Simulation summary

(2×1)-reconstructed Si<sub>0.5</sub>Ge<sub>0.5</sub>(100) surface with every dimer atom capped by a single Cl, recoil ejection of SiCl from the surface, kick along the outward normal to the group SiCl as a whole, which has 1 Si-Si and 2 Si-Ge bonds to the surface and whose Si lies 2.05 Å below the highest atom, 1.22 nm² cell at 0 K
functional: HSE06 on r2SCAN geometries
remark: not checked against measurements
E<sub>removal</sub> (neutral SiCl to infinite separation, unrelaxed): 5.83 eV

H-terminated Si(100)-(2×1) (initially one H per dimer atom) with 5.1 H atoms per nm² replaced by F, recoil ejection of SiF from the surface, whole SiF group kicked along the outward surface normal, 3 Si–Si bonds to the surface, group's Si atom 1.52 Å below the topmost atom, 1.18 nm² cell, 0 K
functional: PBEsol on r2SCAN geometries
remark: the same calculation in r2SCAN missed its lab check on differences between elements' cohesive energies
E<sub>removal</sub> (neutral SiF to infinite separation, unrelaxed): 6.31 eV

α-cristobalite SiO2(101) with 4.9 Si-CH3 per nm², recoil ejection of CH3 from the surface, CH<sub>3</sub> with 1 C-Si bond to the surface given a translational kick straight out along the normal, its C starting 0.70 Å under the highest atom, in a 1.63 nm² cell at 0 K
functional: PBEsol on r2SCAN geometries
remark: not checked against measurements
E<sub>removal</sub> (neutral CH<sub>3</sub> to infinite separation, unrelaxed): 4.81 eV